First-principles data

crystal  system  theory  remark  DW energy [mJ/m²]
180° ferroelectric domain wall lying in the (11-20) plane of wurtzite CuBr  armchair-type inversion domain boundary (IDB)  PBEsol  not checked against measurements; the functionals may have ended in unlike forms of the wall  9